Computed values

r²SCAN on PBEsol geometries run on Ta (Im-3m), Ta-site Cr at an edge dislocation with b ∥ ⟨100⟩, Burgers vector ⟨100⟩, line along ⟨011⟩, glide plane (011), one defect per 9.3 Å of line (remark: this method missed its lab check) finished: binding energy to the dislocation (positive = attractive) = 1.24 eV
HSE06 hybrid DFT run on normal spinel Al2MgO4, Ir(Mg) center finished: d_min(Ir–O), q = 0 = 2.06 angstrom, off-center displacement of Ir (charge state 0) = 0.00 angstrom, d_min(Ir–O), q = -2 = 1.91 angstrom, off-center displacement of Ir (charge state -2) = 0.81 angstrom, d_min(Ir–O), q = -3 = 1.97 angstrom, off-center displacement of Ir (charge state -3) = 0.83 angstrom
r2SCAN meta-GGA run on MgZnO2 (Pmc21) with In on 12.5% of the Zn sites (2.6×10²¹ cm⁻³), ordered alloy, periodic array of neutral dopants, at the undoped r2SCAN lattice, no spin-orbit coupling (remark: not checked against measurements) finished: ε_F − ε_c for rigid undoped-host bands at matched electron concentration = 1.563 eV, density of states at E_F with the host bands unperturbed and E_F shifted to give the same electron concentration = 3.4e+21 per eV per cm³
harmonic transition-state theory on r²SCAN+rVV10//rev-vdW-DF2 run on HCOOH* dissociation to CHOH* + O* on CO/Mo(110) with 10.7 CO species/nm², 1.12 nm² cell (remark: the same calculation in rev-vdW-DF2 missed its lab check on clean surfaces' barriers) finished: decadic logarithm of the forward rate coefficient in s⁻¹ at 200 °C = 5.3, decadic logarithm of the forward rate coefficient in s⁻¹ at 300 °C = 6.6, decadic logarithm of the forward rate coefficient in s⁻¹ at 400 °C = 7.5, log10 of the reverse rate constant in s⁻¹ at 300 °C, per site at unit coverages = -0.1
harmonic transition-state theory on optB88-vdW//rev-vdW-DF2 run on the reaction Ti(CH3)Cl3* → TiCl3* + CH3* on Al-terminated γ-TiAl(110) precovered with 17.5 Al per nm², 1.37 nm² cell (remark: the same calculation in rev-vdW-DF2 missed its lab check on clean surfaces' barriers; the path may rise further; only an estimate, as no saddle converged; may be too fast, as any rise to the separated fragments isn't counted) finished: decadic logarithm of the forward rate coefficient in s⁻¹ at 200 °C = 11.4, decadic logarithm of the forward rate coefficient in s⁻¹ at 300 °C = 11.6, decadic logarithm of the forward rate coefficient in s⁻¹ at 400 °C = 11.7, log10 of the reactive sticking probability at 300 °C = -0.2
r2SCAN meta-GGA run on amorphous In-Ga oxide (In:Ga = 2:1), Ga atom (bonded to 5 O; 1.98 Å from the defect) at an O vacancy (charge +2; the missing O was bonded to 2 In and 1 Ga; nearest metals Ga at 2.0 Å, In at 2.2 Å, In at 2.6 Å, In at 3.0 Å and Ga at 3.4 Å) (remark: not checked against measurements; a learned potential made the glass; without the cell's charged background, about 0.2 eV higher per unit of positive charge; with the core hole its sign may differ) finished: initial-state chemical shift of the Ga 1s binding energy from its mean in the defect-free film = -0.17 eV, initial-state chemical shift of the Ga 1s XPS binding energy from the same atom's defect-free value = -0.09 eV
HSE06 ΔSCF on r²SCAN geometries run on In-Zn-O in the amorphous phase (In:Zn at. ratio 1:2), In atom (neighbours O at 2.03, 2.09, 2.11, 2.21 and 2.28 Å; nearest metal Zn at 2.92 Å), defect-free, quenched sample 4 (remark: not checked against measurements; a learned potential made the glass) finished: In 3d BE shift vs. mean In BE of the defect-free film = -0.04 eV
PBEsol ΔSCF on r²SCAN geometries run on diamond (C), N(C)-Sn(C) complex, charge +1, atom: N with 3 C at 1.51 Å and 1 Sn at 1.91 Å, part of the defect (remark: such values missed their lab check; one k-point can split like atoms by about 0.3 eV) finished: N 1s binding energy minus that of nitrogen substituting for carbon in charge state +1 = -1.34 eV
transition-state theory on r²SCAN+rVV10 run on isolated Rh atom adsorbed at the B-type ledge of Au(111) (triangular microfacet geometry) (remark: this method missed its lab check on barriers; the adatom is metastable, as it's lower once it enters or rearranges the surface; functionals disagree on its spin) finished: Γ_edge per path for hops along the step foot at 25 °C = 12000 s⁻¹, Γ_edge per path for hops along the step foot at 100 °C = 570000 s⁻¹, Γ_edge per path for hops along the step foot at 250 °C = 4.5e+07 s⁻¹, Γ_edge per path for hops along the step foot at 400 °C = 5.1e+08 s⁻¹
r²SCAN+rVV10 run on wurtzite ZnO with Zr on 2.08% of the cation sites and compensating vacancies on 2.08% of the cation sites, stress-free, one quasi-random Zn46ZrO48 cell (remark: this method missed its lab check) finished: optical dielectric constant normal to the c-axis = 4.34, ion-clamped dielectric constant parallel to c = 4.40
DD-r²SCAN run on theta-Al2O3 (C2/m), vacancy of Al, on the Al site with 4 O neighbours at a mean 1.77 Å, net spin 2 μB at charge -1 and 1 μB at charge -2, in a metastable form at charge -1 (remark: such values missed their lab check) finished: full width at half maximum of the emission band at 0 K for electron capture at charge -1 = 0.82 eV, emission FWHM at 0 K for hole capture in charge state -2 = 0.76 eV
PBEsol on r²SCAN+rVV10 geometries run on free-standing La2O3 (0001) thin film of 6 cation layers (hexagonal, P-3m1), indexed on a 3.9 × 3.9 × 6.1 Å cell, 2×2 cell, bare, doped with 1 Lu for La per 53 Å² cell, dopants in the second cation layer (remark: not checked against measurements) finished: solution energy (taking up bixbyite Lu2O3 and giving off hexagonal La2O3) = 0.455 eV per Lu, change in E_vac(dopant side) − E_vac(far side) due to doping = 0.05 eV